ωB97X-D3(BJ) predicts that gaseous SbH2(NEt2)⁻ (doublet, anion of: (diethylamido)dihydridoantimony) (remark: the ion is at best metastable) has a maximum spin population from Hirshfeld analysis on one lone hydrogen atom attached to the central antimony atom of 0.10 and a diethylamido ligand spin population (Hirshfeld) of 0.27.